Computed values

According to HSE06, interstitial H near the interface of Al2O3 on In0.5Ga0.5As(110) (0.1 Å into the In0.5Ga0.5As from interface 2, the lower (110) face of In0.5Ga0.5As against Al2O3, bonded to 1 As at charge +1, bonded to 1 Ga at charge -1) (remark: one site in one model; its depth differs with its charge; this method missed its lab check) has an effective Hubbard correlation energy U of the defect at charge 0 of -1.16 eV. According to r2SCAN on HSE06 geometries, substitutional silicon on the hafnium site next to substitutional carbon on the oxygen site in ordered Hf0.5Zr0.5O2 (space group Pc) (polar orthorhombic phase, Hf and Zr in alternate (001) planes, charge +1, spin 1/2, on the O site with 2 Hf and 1 Zr at a mean 2.11 Å, about C1 symmetry, nucleus: O with 1 Si at 1.66 Å and 2 Zr at 2.10 to 2.20 Å, 2.76 Å from the atom with the most spin) has a ¹⁷O quadrupole coupling constant of -2.18 MHz and an atomic spin population (Voronoi partitioning) of 0.029 electrons. At the r2SCAN molecular dynamics level, one impact of a neutral 50 eV Ar atom on bare monoclinic HfO2(-111) (incident at 30° from the normal, on a line that passes 1.97 Å from O 1.0 Å below the top and 0.48 Å from Hf 1.5 Å below the top, slab at 0 K) (remark: one trajectory, not a mean) shows a residual kinetic energy of the retained atoms when the run ends at 390 fs of 6.57 eV, a potential energy change at the end of the simulation (390 fs) of 9.16 eV and an energy dissipated by the damping representing the surrounding solid by the end of the 390 fs run of 7.68 eV. According to RPBE//r2SCAN+rVV10, the ligand transfer F* + SiHCl(CH3)2 → H* + SiFCl(CH3)2, which hands H to a top Al atom (originally bonded to 2 O and 2 F) on fluorinated alpha-Al2O3(0001), 10.2 F/nm² (1.37 nm² cell) (remark: r2SCAN+rVV10 missed its lab check on barriers; a more strongly bound state lies off this path; the starting site has a lower form) has a max_(i<j) (Ej − Ei) along the reaction path, including desorption of 1.01 eV. At the HSE06 on r2SCAN geometries level, an In atom (bonded to 5 O; 2.65 Å from the defect) at an O vacancy holding two H (charge +2; as one H on metal and a hydroxyl; the missing O was bonded to 3 In; nearest metals In at 1.9 Å, In at 2.3 Å, In at 2.7 Å, Zn at 3.3 Å and Zn at 3.4 Å) in indium zinc oxide (amorphous, 1 In per 1 Zn) (remark: such values missed their lab check, which had only other elements; a learned potential made the glass; includes a lasting rearrangement of the glass) shows a QCC C_Q for In-115 of -246 MHz. According to RPBE//rev-vdW-DF2, Si3H8* ⟶ SiH3SiH2* + SiH3* on Ni/Si-terminated NiSi(111) with a PF3 areal density of 2.6 per nm² (1.16 nm² cell) (remark: not checked against measurements; an adsorbed state may be short-lived) has a ΔE_rxn (species adsorbed separately) of -0.98 eV. At the r2SCAN molecular dynamics level, one impact of a neutral 15 eV Ar atom on 1L-WS2 (incident along the normal, aimed at a point 0.1 Å from the highest atom, which is S, on a line that passes 0.10 Å from S at the top and 1.73 Å from W 1.6 Å below the top, slab at 0 K) (remark: one trajectory, not a mean) shows an Ar projectile depth at deepest penetration (from the topmost host atom, positive downward) of -1.25 Å, a projectile–S distance of closest approach of 1.80 Å, a projectile–W distance of closest approach of 3.29 Å, a largest kinetic energy acquired by a recoiling S atom of the target of 5.25 eV and a largest kinetic energy acquired by a recoiling W atom of the target of 1.64 eV. At the RPBE level, a Zr monomer at a close-packed step on Ta(110) (remark: the same calculation in r2SCAN+rVV10 missed its lab check on barriers) shows an Ed on the upper terrace (hop mechanism) of 0.259 eV, a ledge diffusion barrier, hopping at the foot of the step of 0.316 eV, a hopping barrier for interlayer transport down the step, measured from the upper-edge site of 1.482 eV, an ES barrier for descent by hopping, E_saddle(step) − E_saddle(terrace) of 1.212 eV, a step-descent barrier by exchange, from the upper step edge of 0.551 eV and a saddle-point energy for step descent by exchange relative to the terrace-diffusion saddle point of 0.282 eV. At the rev-vdW-DF2 level, adsorbed HCOO on the iridium (211) surface already bearing 1.6 methylcyclopentadienyl groups per square nanometer (1.82 nm² cell) shows a Bader charge on the adsorbate (net) of -0.57 e, a ΔWF on adsorption of -0.11 eV and a highest harmonic vibrational frequency of the adsorbate of 2957 cm^-1. At the r2SCAN+rVV10 level, the reaction WF6 → WF5* + F* (dissociative adsorption) on unpassivated monoclinic WO3(001) surface (1.08 nm² cell) shows a r(W-O), bond formed, in the product geometry of 1.88 Å and a r(F-W), bond formed, in the product geometry of 1.91 Å. According to r2SCAN, an In atom (neighbours O at 2.09, 2.17, 2.19, 2.21, 2.25 and 2.30 Å; nearest metal In at 3.12 Å; 2.39 Å from the defect) at interstitial H (charge +1; as a hydroxyl; nearest metals In at 2.4 Å, In at 2.6 Å, In at 2.7 Å, In at 2.8 Å and In at 3.1 Å) in amorphous In-Ga-Zn-O (In:Ga:Zn = 10:1:1) (remark: such values missed their lab check, which had only other elements; a learned potential made the glass) has a QCC C_Q for In-115 of 118 MHz and an EFG asymmetry parameter η of 0.23. According to r2SCAN, an extra He atom in amorphous Ti42Si8N50 (in one cell, at the highest saddle of the easiest endless path, with nearby atoms Ti 1.80, N 1.97, Ti 2.07, Ti 2.11 Å away) (remark: a learned potential made the glass) has a net Bader charge of the helium atom of -0.08 e, an est. partial vol. of He of 3.2 Å³ and a largest single-atom displacement in the host matrix (species: N) of 0.50 Å. At the r2SCAN-D4/SMD//B3LYP-D4 level, the aqueous cleavage of the Si-C bond of SiF3-CH=CH2 (a cluster model of a low-k film, as made or after a plasma) by F⁻ (3 further explicit waters, etchant at 1 mol/L, an alternative to the lowest path found, associative path) (remark: this method missed its lab check; rough, as a constrained structure stands in for a saddle) shows an activation free energy at 25 °C (largest rise from the reactants or any earlier minimum) of 100.1 kJ/mol. According to r2SCAN on HSE06 geometries, substitutional sulfur on the nitrogen site next to substitutional calcium on the aluminum site in AlN (charge +1, spin 1/2, about Cs symmetry, nucleus: S with 3 Al at 2.18 to 2.19 Å and 1 Ca at 2.47 Å, part of the defect, 3.52 Å from the atom with the most spin) has a ³³S nuclear quadrupole coupling constant of 7.51 MHz and an atomic spin population (Voronoi partitioning) of 0.002 electrons. At the HSE06 on r2SCAN geometries level, an O atom (neighbours Zn at 1.90 Å (which has 4 O), Zn at 1.95 Å (4 O), Zn at 1.96 Å (4 O), In at 2.16 Å (6 O); 2.7 Å from the defect) at an O vacancy holding one H (charge -1; as H on metal; the missing O was bonded to 2 In, 1 Ga and 1 Zn; nearest metals In at 1.8 Å, In at 2.2 Å, Ga at 2.4 Å, Zn at 2.8 Å and Zn at 3.4 Å) in amorphous In-Ga-Zn-O (In:Ga:Zn = 2:1:3) (remark: such values missed their lab check; a learned potential made the glass; it may ionize in a larger cell; metals trap two of the electrons, and in HSE06 such forms are almost never as stable as charge +1; includes a lasting rearrangement of the glass) shows a NQCC C_Q for ¹⁷O of 1.58 MHz and an EFG asymmetry parameter η of 0.38. According to r2SCAN, an In atom (with a share of the trapped electrons; neighbours O at 2.13, 2.27, 2.28, 2.34 and 2.43 Å; nearest metal In at 2.88 Å; 1.66 Å from the defect) at an O vacancy (charge 0; the missing O was bonded to 3 In; nearest metals In at 1.3 Å, In at 1.7 Å, In at 3.4 Å, Zn at 3.5 Å and In at 3.5 Å) in indium zinc oxide (amorphous, 2 In per 1 Zn) (remark: a learned potential made the glass; the structure isn't a minimum in HSE06; it may ionize in a larger cell; includes a lasting rearrangement of the glass) has a change in s-orbital occupation in the atomic sphere relative to the same atom in the defect-free structure of 0.08. According to r2SCAN on HSE06 geometries, substitutional osmium on the titanium site in rutile O2Ti (space group P4_2/mnm) (charge 0, spin 1, about D2h symmetry, nucleus: Ti with 6 O at 1.92 to 1.97 Å, 3.59 Å from the atom with the most spin, mean of 4 alike) has an atomic spin population (Voronoi partitioning) of 0.005 electrons. At the r2SCAN level, an In atom (bonded to 6 O; 3.49 Å from the defect) at an O vacancy with one H 3.2 Å away (charge -1; as H on metal; the missing O was bonded to 1 In, 1 Ga and 2 Zn; the metals nearest to the vacant site are Ga at 1.5 Å, In at 1.9 Å, Zn at 2.2 Å, In at 3.0 Å and In at 3.6 Å) in amorphous In-Ga-Zn-O (In:Ga:Zn = 2:1:2) (remark: such values missed their lab check, which had only other elements; a learned potential made the glass; metals trap two of the electrons, and in HSE06 such forms are almost never as stable as charge +1) shows a QCC C_Q for In-115 of 244 MHz and an EFG asymmetry parameter η of 0.68. According to binary-encounter-Bethe (BEB) theory on G0W0 levels//ωB97X-D3(BJ), gaseous InMe2(NC4H8) (name: dimethyl(pyrrolidino)indium) (remark: not checked against measurements) has a ⟨σ_ion v⟩ for Maxwellian electrons at kT_e = 2 eV of 9.4e-16 m³/s, a ⟨σ_ion v⟩ for Maxwellian electrons at kT_e = 3 eV of 6.3e-15 m³/s, a ⟨σ_ion v⟩ for Maxwellian electrons at kT_e = 5 eV of 3.7e-14 m³/s and a ⟨σ_ion v⟩ for Maxwellian electrons at kT_e = 10 eV of 1.8e-13 m³/s. At the optB88-vdW on rev-vdW-DF2 geometries level, an ordered monolayer of the phosphonic acid C11H26NO3P (R-PO(OH)2 → RPO3H* + ½ H2, R = 11-aminoundecyl) on clean silver (111) surface (3.47 molecules per nm², 1 per cell) (remark: not checked against measurements) shows a reaction energy per molecule relative to the uncoated surface and gas-phase molecules (negative = favorable) of -2.52 eV. At the r2SCAN on HSE06 geometries level, substitutional indium on the gallium site next to substitutional iron on the gallium site in beta-Ga2O3 (space group C2/m) (charge 0, spin 5/2, on the Ga site with 6 O at a mean 2.00 Å and the Ga site with 6 O at a mean 2.00 Å, about C1 symmetry, nucleus: Ga with 4 O at 1.82 to 1.85 Å, 3.35 Å from the atom with the most spin) (remark: the isotropic part lacks core polarization; in a test radical the isotropic part was over 25% off the all-electron value) shows an isotropic hyperfine parameter a(⁶⁹Ga) of 9.18 MHz and a dipolar hyperfine coupling T(⁶⁹Ga) (A∥ = A_iso + 2T) of 0.96 MHz. At the HSE06 level, In_Hf defect near the interface between amorphous HfO2 and the amorphous InGaZn4O7 beneath it (0.6 Å into the amorphous HfO2 from interface 2, at a site bonded to 7 O) (remark: one site in one model; a metastable level; involves a charge at which the stack's own anions bond to each other; not converged with the cell's size; this method missed its lab check) shows a thermodynamic transition level ε(+1/0) relative to the valence band maximum of amorphous InGaZn4O7 of 2.00 eV, a (+1/0) charge transition level below the CBM of amorphous InGaZn4O7 of 0.47 eV, a thermodynamic transition level ε(+1/0) relative to the valence band maximum of amorphous HfO2 of 2.00 eV and a (+1/0) charge transition level below the CBM of amorphous HfO2 of 3.55 eV. According to ωB97X-D3(BJ), the transition state of the gas-phase ligand exchange Ti(N(CH3)2)3Cp + AlH3 → TiH(N(CH3)2)3 + AlH2Cp (singlet path, step 1 of 2) has a separation of the aluminum and carbon atoms between which the reaction forms a bond of 2.27 Å and a MBO(Al–C) for the bond formed during the reaction of 0.42. At the HSE06 + transition-state theory with r2SCAN prefactors level, substitutional hydrogen on an oxygen site, H_O, in amorphous indium gallium tin oxide (In:Ga:Sn = 4:1:1) (mean over sites) (remark: a learned potential made the glass; not checked against measurements; in r2SCAN it would probably ionise first at some sites) shows a log10 rate constant (s⁻¹) at 100 °C for M–H → M′–H transfer over the lowest barrier, q = +1 of -11.5, a log10 rate constant (s⁻¹) at 250 °C for M–H → M′–H transfer over the lowest barrier, q = +1 of -4.5 and a log10 rate constant (s⁻¹) at 400 °C for M–H → M′–H transfer over the lowest barrier, q = +1 of -0.5. At the B3LYP-D4/C-PCM with no outer waters level, [VO(C6H5O7)(OH)(H2O)]⁻ in aqueous solution (distorted octahedral, singlet, ligand bound by 1 alcohol O and 2 carboxyl O, protonated at carboxyl O; ligand, in any protonation state: citrate) shows a V–O (ligand alcohol) bond distance of 1.799 Å, a shortest V–O bond distance to the ligand's carboxyl O of 1.982 Å, a largest distance from V to a coordinated carboxyl O atom of 2.287 Å, a V–O(oxo) bond distance of 1.583 Å, a d(V–OH) of 1.814 Å and a r(V–O_water) of 2.108 Å. According to DD-PBE0 on HSE06 geometries, substitutional phosphorus on the silicon site in zircon-type O4SiZr (charge -2, spin 1/2, about C1 symmetry, nucleus: O with 1 Si at 1.66 Å and 2 Zr at 2.08 to 2.31 Å, 2.87 Å from the atom with the most spin) (remark: this charge is never the stable one; the sign means little, as η is near 1) has a ¹⁷O quadrupole coupling constant of 3.10 MHz. According to transition-state theory on RPBE with PBEsol's prefactor, a single Al adatom at a close-packed step of V(110) (remark: the same calculation in r2SCAN+rVV10 missed its lab check on barriers; the program warned about an electronic state) has a single-path rate of terrace migration by hopping at 25 °C of 2.6e+10 s⁻¹ and a single-path rate of terrace migration by hopping at 100 °C of 6.5e+10 s⁻¹. At the RPBE ΔSCF on r2SCAN+rVV10 geometries level, a Si atom (bonded to 3 H and N, and to 2 Cu of the surface) of intact adsorbed (di-sec-butylamino)silane on bare Cu(111) surface (coverage 1.14 per nm²) (remark: not checked against measurements) shows a core-level Si 2p3/2 binding-energy shift (relative to Si bonded to 3 H and N in gaseous SiH3(NsBu2), after adding the adsorbate-free surface's work function) of -1.16 eV. At the LDA on PBEsol geometries level, randomly distributed Si_Co substitutional defects in Co2Si (space group Pnma) (12.0 per 100 lattice sites, or 18% of the Co sites, begun with parallel moments) (remark: any ferromagnetism of this host is weak, and may not be real; a cell changed shape, which a film might not allow) shows an average magnitude of the atomic magnetic moments of 0.00 μ_B and a largest local magnetic moment magnitude of 0.06 μ_B. At the RPBE//r2SCAN+rVV10 level, the ligand transfer F* + HBr → Br* + HF, which hands Br to a top Zr atom (originally bonded to 5 F and 3 O) on fluorinated m-ZrO2(-111) with 18.0 F/nm² (1.33 nm² cell) (remark: not checked against measurements; the ligand ends on another atom; the starting site has a lower form; the surface is metastable, as it has a lower form) shows a ΔE_reaction, most strongly bound state found to noninteracting products of 0.14 eV. At the transition-state theory on r2SCAN+rVV10 level, the etch step (*N)3Si(NH2) + HF(g) → (*N)3SiF + NH3(g) (HF replacing NH2, with a neighbouring group of the surface as the proton's relay) on amorphous Si3N4 with 4.3 NH2 and 4.3 NH per nm² (at the Si that starts bonded to N at 1.73, N at 1.73, N at 1.79 and N at 1.79 Å, whose 1.73 Å bond breaks, 1.16 nm² cell) (remark: this method missed its lab check on barriers; a higher saddle may lie on the way; its edge-sharing tetrahedra may be unusually reactive; one patch of a glass that a learned potential made; one site of one small amorphous model; the surface is metastable, as it has a lower form) shows a log10 reaction rate (s⁻¹ per free site, from gas, 1 Torr, 250 °C) of -1.1, a log10 reaction rate (s⁻¹ per free site, from gas, 1 Torr, 600 °C) of -0.1, a common logarithm of the rate coefficient in s⁻¹ for crossing the barrier from the adsorbed state at 25 °C of -9.6, a common logarithm of the rate coefficient in s⁻¹ for crossing the barrier from the adsorbed state at 250 °C of -0.5 and a common logarithm of the rate coefficient in s⁻¹ for crossing the barrier from the adsorbed state at 600 °C of 4.3. According to r2SCAN, Zn-for-Al substitution at the (211) twin boundary in θ-CuAl2 (substituting for Al 0.7 Å from the boundary plane, one solute atom per 0.74 nm²) (remark: not checked against measurements) has a ΔE_seg from a substitutional site in bulk CuAl2 (negative = attractive) of -0.23 eV.